{"compound": "CoSi2", "space_group": "Fm-3m, no. 225", "system": "freestanding 1.23-nm-thick (111)-oriented thin film, 12 atomic layers thick, terminated on each side by Si 0.77 Å above the next Co plane before relaxation, ordered top-side O adsorption at 8.2×10¹⁴ atoms/cm², [1-21] transport at 300 K", "method": "RPBE on rescaled r2SCAN geometries", "remark": "not checked against measurements", "ballistic conductance per width [G₀/nm]": 11.0, "ballistic conductance per cross-sectional area [×10¹⁵ S/m²]": 0.684, "ratio to the bulk's ballistic conductance per area": 0.857, "ratio to the bulk's conductivity (at the same constant relaxation time)": 0.587, "ratio to the clean film's ballistic conductance (along the same crystal direction)": 0.823}
{"compound": "TiSi2", "space_group": "Fddd, no. 70", "system": "freestanding 1.07-nm-thick (001)-oriented thin film, a shortest and c longest, 5 atomic planes, 5.1 ordered F adatoms per nm² on the top side, I ∥ [100] at 300 K", "method": "PBEsol on rescaled r2SCAN geometries", "remark": "not checked against measurements", "ballistic conductance per width (Fermi level shifted by -0.2 eV) [G₀/nm]": 6.86, "ballistic conductance per width (Fermi level shifted by -0.1 eV) [G₀/nm]": 5.81, "ballistic conductance per width (Fermi level shifted by +0.1 eV) [G₀/nm]": 5.70, "ballistic conductance per width (Fermi level shifted by +0.2 eV) [G₀/nm]": 6.79}
{"compound": "NbAs", "space_group": "I41md", "system": "free-standing 1.18 nm thick (001) film, 8 atomic layers, unlike faces with the top one Nb-terminated, with 8.3 N atoms/nm² adsorbed in an ordered layer on the top face, 300 K, current along the less conductive in-plane <100> axis", "method": "PBEsol on rescaled r2SCAN geometries", "remark": "not checked against measurements", "ballistic conductance per width (Fermi level shifted by -0.2 eV) [G₀/nm]": 7.20, "ballistic conductance per width (Fermi level shifted by -0.1 eV) [G₀/nm]": 6.76, "ballistic conductance per width (Fermi level shifted by +0.1 eV) [G₀/nm]": 4.09, "ballistic conductance per width (Fermi level shifted by +0.2 eV) [G₀/nm]": 3.38}
{"compound": "MoSi2", "space_group": "I4/mmm, no. 139", "system": "freestanding 1.81-nm-thick (110)-oriented thin film, 8 atomic planes, ordered array of 5.6 F adatoms per nm² on the upper surface, at 300 K, current flow in the [1-1-1] direction", "method": "r2SCAN meta-GGA", "remark": "not checked against measurements", "ballistic conductance per width (Fermi level shifted by -0.2 eV) [G₀/nm]": 7.71, "ballistic conductance per width (Fermi level shifted by -0.1 eV) [G₀/nm]": 6.74, "ballistic conductance per width (Fermi level shifted by +0.1 eV) [G₀/nm]": 5.14, "ballistic conductance per width (Fermi level shifted by +0.2 eV) [G₀/nm]": 5.21}
{"compound": "Ru2Si", "space_group": "Pnma, no. 62", "system": "freestanding 0.4-nm-thick (010)-oriented thin film, 2 monolayers, 300 K, transport along [100]", "method": "RPBE on rescaled r2SCAN geometries", "remark": "not checked against measurements; very sensitive to the Fermi level", "ballistic conductance per width (Fermi level shifted by -0.2 eV) [G₀/nm]": 4.89, "ballistic conductance per width (Fermi level shifted by -0.1 eV) [G₀/nm]": 3.66, "ballistic conductance per width (Fermi level shifted by +0.1 eV) [G₀/nm]": 4.01, "ballistic conductance per width (Fermi level shifted by +0.2 eV) [G₀/nm]": 5.22}
{"compound": "AlNi", "space_group": "Pm-3m, no. 221", "system": "freestanding 2.23-nm-thick (110)-oriented thin film, 11 monolayers, 300 K, transport along [001]", "method": "RPBE on rescaled r2SCAN geometries", "remark": "not checked against measurements", "ballistic conductance per width [G₀/nm]": 26.8, "ballistic conductance per cross-sectional area [×10¹⁵ S/m²]": 0.917, "ratio to the bulk's ballistic conductance per area": 0.950, "ratio to the bulk's conductivity (at the same constant relaxation time)": 0.807}
{"compound": "Rh", "space_group": "Fm-3m", "system": "free-standing 2.2 nm thick (111) film, 10 atomic layers, 300 K, current along [1-21]", "method": "RPBE on rescaled r2SCAN geometries", "remark": "not checked against measurements; functionals differ widely on its moments", "ballistic conductance per width (Fermi level shifted by -0.2 eV) [G₀/nm]": 52.8, "ballistic conductance per width (Fermi level shifted by -0.1 eV) [G₀/nm]": 52.3, "ballistic conductance per width (Fermi level shifted by +0.1 eV) [G₀/nm]": 49.0, "ballistic conductance per width (Fermi level shifted by +0.2 eV) [G₀/nm]": 50.5}
{"compound": "Ir", "space_group": "Fm-3m, no. 225", "system": "freestanding 0.67-nm-thick (111)-oriented thin film, 3 atomic planes, ordered array of 7.8 F adatoms per nm² on the upper surface, at 300 K, current flow in the [10-1] direction", "method": "r2SCAN meta-GGA", "remark": "not checked against measurements", "ballistic conductance per width (Fermi level shifted by -0.2 eV) [G₀/nm]": 14.0, "ballistic conductance per width (Fermi level shifted by -0.1 eV) [G₀/nm]": 13.8, "ballistic conductance per width (Fermi level shifted by +0.1 eV) [G₀/nm]": 13.9, "ballistic conductance per width (Fermi level shifted by +0.2 eV) [G₀/nm]": 14.1}
{"compound": "Co", "space_group": "Fm-3m, no. 225", "system": "freestanding 1.73-nm-thick (100)-oriented thin film, 10 monolayers, 300 K, transport along [011]", "method": "r2SCAN on rescaled PBEsol geometries", "remark": "not checked against measurements", "ballistic conductance per width (Fermi level shifted by -0.2 eV) [G₀/nm]": 28.3, "ballistic conductance per width (Fermi level shifted by -0.1 eV) [G₀/nm]": 27.9, "ballistic conductance per width (Fermi level shifted by +0.1 eV) [G₀/nm]": 28.6, "ballistic conductance per width (Fermi level shifted by +0.2 eV) [G₀/nm]": 29.5}
{"compound": "AlRu", "space_group": "Pm-3m, no. 221", "system": "freestanding 0.78-nm-thick (111)-oriented thin film, 9 atomic layers thick, Al-terminated top and bottom, top side covered with 6.5 ordered O adatoms per nm², current in the [10-1] direction at 300 K", "method": "PBEsol on rescaled r2SCAN geometries", "remark": "not checked against measurements", "ballistic conductance per width [G₀/nm]": 4.40, "ballistic conductance per cross-sectional area [×10¹⁵ S/m²]": 0.441, "ratio to the bulk's ballistic conductance per area": 0.322, "ratio to the bulk's conductivity (at the same constant relaxation time)": 0.120, "ratio to the clean film's ballistic conductance (along the same crystal direction)": 0.848}
{"compound": "Mo2N", "space_group": "I41/amd", "system": "free-standing 0.4 nm thick (001) film, 6 atomic layers, 300 K, current along the less conductive in-plane <100> axis", "method": "RPBE on rescaled r2SCAN geometries", "remark": "not checked against measurements", "ballistic conductance per width (Fermi level shifted by -0.2 eV) [G₀/nm]": 1.77, "ballistic conductance per width (Fermi level shifted by -0.1 eV) [G₀/nm]": 1.36, "ballistic conductance per width (Fermi level shifted by +0.1 eV) [G₀/nm]": 2.36, "ballistic conductance per width (Fermi level shifted by +0.2 eV) [G₀/nm]": 2.47}
{"compound": "TiN", "space_group": "Fm-3m, no. 225", "system": "freestanding 1.48-nm-thick (100)-oriented thin film, 7 monolayers, 300 K, transport along [011]", "method": "RPBE on rescaled r2SCAN geometries", "remark": "not checked against measurements", "ballistic conductance per width [G₀/nm]": 23.5, "ballistic conductance per cross-sectional area [×10¹⁵ S/m²]": 1.22, "ratio to the bulk's ballistic conductance per area": 0.989, "ratio to the bulk's conductivity (at the same constant relaxation time)": 0.910}
{"compound": "MoP", "space_group": "P-6m2, no. 187", "system": "freestanding 0.8-nm-thick (0001)-oriented thin film, 5 atomic layers thick, Mo-terminated top and bottom, current in the [1-100] direction at 300 K", "method": "RPBE on rescaled r2SCAN geometries", "remark": "not checked against measurements; functionals differ widely on its moments", "ballistic conductance per width (Fermi level shifted by -0.2 eV) [G₀/nm]": 9.40, "ballistic conductance per width (Fermi level shifted by -0.1 eV) [G₀/nm]": 9.49, "ballistic conductance per width (Fermi level shifted by +0.1 eV) [G₀/nm]": 8.43, "ballistic conductance per width (Fermi level shifted by +0.2 eV) [G₀/nm]": 6.62}
{"compound": "PtSi", "space_group": "Pnma, no. 62", "system": "freestanding 0.9-nm-thick (010)-oriented thin film, 5 monolayers, 300 K, transport along [001]", "method": "r2SCAN meta-GGA", "remark": "not checked against measurements", "ballistic conductance per width [G₀/nm]": 2.75, "ballistic conductance per cross-sectional area [×10¹⁵ S/m²]": 0.236, "ratio to the bulk's ballistic conductance per area": 0.603, "ratio to the bulk's conductivity (at the same constant relaxation time)": 0.297}
{"compound": "Mo", "space_group": "Im-3m, no. 229", "system": "freestanding 1.1-nm-thick (100)-oriented thin film, 7 atomic planes, ordered array of 10.1 N adatoms per nm² on the upper surface, at 300 K, current flow in the [001] direction", "method": "r2SCAN meta-GGA", "remark": "not checked against measurements; magnetic here, unlike the bulk, perhaps spuriously; another spin state competes", "ballistic conductance per width [G₀/nm]": 11.7, "ballistic conductance per cross-sectional area [×10¹⁵ S/m²]": 0.822, "ratio to the bulk's ballistic conductance per area": 0.668, "ratio to the bulk's conductivity (at the same constant relaxation time)": 0.325, "share of the ballistic conductance in the majority spin channel [%]": 58}
{"compound": "Cu", "space_group": "Fm-3m, no. 225", "system": "freestanding 1.86-nm-thick (111)-oriented thin film, 9 atomic planes, ordered array of 9 O adatoms per nm² on the upper surface, at 300 K, current flow in the [10-1] direction", "method": "PBEsol on rescaled r2SCAN geometries", "remark": "not checked against measurements; functionals differ widely on its moments", "ballistic conductance per width (Fermi level shifted by -0.2 eV) [G₀/nm]": 19.2, "ballistic conductance per width (Fermi level shifted by -0.1 eV) [G₀/nm]": 20.3, "ballistic conductance per width (Fermi level shifted by +0.1 eV) [G₀/nm]": 19.8, "ballistic conductance per width (Fermi level shifted by +0.2 eV) [G₀/nm]": 19.6}
{"compound": "Al3Sc", "space_group": "Pm-3m", "system": "free-standing 1.3 nm thick (110) film, 9 atomic layers, both faces Al-terminated, 300 K, current along [001]", "method": "r2SCAN meta-GGA", "remark": "not checked against measurements", "ballistic conductance per width (Fermi level shifted by -0.2 eV) [G₀/nm]": 10.2, "ballistic conductance per width (Fermi level shifted by -0.1 eV) [G₀/nm]": 11.2, "ballistic conductance per width (Fermi level shifted by +0.1 eV) [G₀/nm]": 9.47, "ballistic conductance per width (Fermi level shifted by +0.2 eV) [G₀/nm]": 8.50}
{"compound": "NiSi", "space_group": "Pnma, no. 62", "system": "freestanding 0.67-nm-thick (010)-oriented thin film, 4 atomic planes, ordered array of 3.5 H adatoms per nm² on the upper surface, at 300 K, current flow in the [001] direction", "method": "r2SCAN meta-GGA", "remark": "not checked against measurements", "ballistic conductance per width (Fermi level shifted by -0.2 eV) [G₀/nm]": 2.73, "ballistic conductance per width (Fermi level shifted by -0.1 eV) [G₀/nm]": 2.76, "ballistic conductance per width (Fermi level shifted by +0.1 eV) [G₀/nm]": 2.54, "ballistic conductance per width (Fermi level shifted by +0.2 eV) [G₀/nm]": 3.61}
{"compound": "AlRh", "space_group": "Pm-3m, no. 221", "system": "freestanding 0.84-nm-thick (110)-oriented thin film, 4 monolayers, 300 K, transport along [001]", "method": "PBEsol on rescaled r2SCAN geometries", "remark": "not checked against measurements", "ballistic conductance per width [G₀/nm]": 8.07, "ballistic conductance per cross-sectional area [×10¹⁵ S/m²]": 0.743, "ratio to the bulk's ballistic conductance per area": 1.54, "ratio to the bulk's conductivity (at the same constant relaxation time)": 1.21}
{"compound": "Pd2Si", "space_group": "P-62m, no. 189", "system": "freestanding 0.55-nm-thick (0001)-oriented thin film, 3-atomic-layer slab, Pd/Si-terminated on both sides with an as-cut spacing of 1.75 Å to the next Pd/Si layer, transport along [11-20] at 300 K", "method": "RPBE on rescaled r2SCAN geometries", "remark": "not checked against measurements", "ballistic conductance per width (Fermi level shifted by -0.2 eV) [G₀/nm]": 2.70, "ballistic conductance per width (Fermi level shifted by -0.1 eV) [G₀/nm]": 3.50, "ballistic conductance per width (Fermi level shifted by +0.1 eV) [G₀/nm]": 6.68, "ballistic conductance per width (Fermi level shifted by +0.2 eV) [G₀/nm]": 6.48}
{"compound": "CuAl2", "space_group": "I4/mcm", "system": "free-standing 1.84 nm thick (110) film, 17 atomic layers, both faces Al-terminated and cut 1.35 Å above the next Al layer, with 4.9 O atoms/nm² adsorbed in an ordered layer on the top face, 300 K, current along [001]", "method": "r2SCAN meta-GGA", "remark": "not checked against measurements", "ballistic conductance per width [G₀/nm]": 14.8, "ballistic conductance per cross-sectional area [×10¹⁵ S/m²]": 0.626, "ratio to the bulk's ballistic conductance per area": 0.562, "ratio to the bulk's conductivity (at the same constant relaxation time)": 0.377, "ratio to the clean film's ballistic conductance (along the same crystal direction)": 0.762}
{"compound": "TiAl", "space_group": "P4/mmm", "system": "free-standing 1.83 nm thick (001) film, indices of the four-atom cell, 9 atomic layers, both faces Al-terminated, 300 K, current along [100]", "method": "r2SCAN meta-GGA", "remark": "not checked against measurements", "ballistic conductance per width (Fermi level shifted by -0.2 eV) [G₀/nm]": 17.0, "ballistic conductance per width (Fermi level shifted by -0.1 eV) [G₀/nm]": 16.6, "ballistic conductance per width (Fermi level shifted by +0.1 eV) [G₀/nm]": 14.1, "ballistic conductance per width (Fermi level shifted by +0.2 eV) [G₀/nm]": 12.4}
{"compound": "W", "space_group": "Im-3m, no. 229", "system": "freestanding 0.73-nm-thick (111)-oriented thin film, 8 monolayers, 300 K, transport along [10-1]", "method": "PBEsol + non-self-consistent spin-orbit coupling on rescaled r2SCAN geometries", "remark": "not checked against measurements; functionals differ widely on its moments", "ballistic conductance per width (Fermi level shifted by -0.2 eV) [G₀/nm]": 4.17, "ballistic conductance per width (Fermi level shifted by -0.1 eV) [G₀/nm]": 4.18, "ballistic conductance per width (Fermi level shifted by +0.1 eV) [G₀/nm]": 5.48, "ballistic conductance per width (Fermi level shifted by +0.2 eV) [G₀/nm]": 4.18}
{"compound": "Os", "space_group": "P6_3/mmc, no. 194", "system": "freestanding 0.41-nm-thick (11-20)-oriented thin film, 3 monolayers, 300 K, transport along [0001]", "method": "PBEsol + non-self-consistent spin-orbit coupling on rescaled r2SCAN geometries", "remark": "not checked against measurements; functionals differ widely on its moments", "ballistic conductance per width [G₀/nm]": 7.24, "ballistic conductance per cross-sectional area [×10¹⁵ S/m²]": 1.37, "ratio to the bulk's ballistic conductance per area": 0.982, "ratio to the bulk's conductivity (at the same constant relaxation time)": 0.382}
{"compound": "Ag", "space_group": "Fm-3m, no. 225", "system": "freestanding 1.16-nm-thick (110)-oriented thin film, 8 monolayers, 300 K, transport along [001]", "method": "PBEsol + non-self-consistent spin-orbit coupling on rescaled r2SCAN geometries", "remark": "not checked against measurements", "ballistic conductance per width (Fermi level shifted by -0.2 eV) [G₀/nm]": 11.4, "ballistic conductance per width (Fermi level shifted by -0.1 eV) [G₀/nm]": 11.4, "ballistic conductance per width (Fermi level shifted by +0.1 eV) [G₀/nm]": 11.2, "ballistic conductance per width (Fermi level shifted by +0.2 eV) [G₀/nm]": 11.4}
{"compound": "TaP", "space_group": "I4_1md, no. 109", "system": "freestanding 1.16-nm-thick (100)-oriented thin film, 7 monolayers, 300 K, transport along [001]", "method": "RPBE on rescaled r2SCAN geometries", "remark": "not checked against measurements", "ballistic conductance per width (Fermi level shifted by -0.2 eV) [G₀/nm]": 2.89, "ballistic conductance per width (Fermi level shifted by -0.1 eV) [G₀/nm]": 2.50, "ballistic conductance per width (Fermi level shifted by +0.1 eV) [G₀/nm]": 1.80, "ballistic conductance per width (Fermi level shifted by +0.2 eV) [G₀/nm]": 2.19}
{"compound": "WC", "space_group": "P-6m2", "system": "free-standing 0.44 nm thick (11-20) film, 3 atomic layers, 300 K, current along [0001]", "method": "r2SCAN meta-GGA", "remark": "not checked against measurements; magnetic here, unlike the bulk, perhaps spuriously; functionals differ widely on its moments; another spin state competes", "ballistic conductance per width [G₀/nm]": 6.04, "ballistic conductance per cross-sectional area [×10¹⁵ S/m²]": 1.07, "ratio to the bulk's ballistic conductance per area": 4.84, "ratio to the bulk's conductivity (at the same constant relaxation time)": 4.13, "share of the ballistic conductance in the majority spin channel [%]": 55}
{"compound": "Ta", "space_group": "Im-3m, no. 229", "system": "freestanding 0.94-nm-thick (110)-oriented thin film, 4 monolayers, 300 K, transport along [1-1-1]", "method": "r2SCAN meta-GGA", "remark": "not checked against measurements", "ballistic conductance per width [G₀/nm]": 15.2, "ballistic conductance per cross-sectional area [×10¹⁵ S/m²]": 1.26, "ratio to the bulk's ballistic conductance per area": 0.740, "ratio to the bulk's conductivity (at the same constant relaxation time)": 0.612}